Computed values

Cs2UIBr5 (space group I4mm) was studied in HSE06, where its sizes of the largest moments within atomic spheres (U) equals 1.94 μB.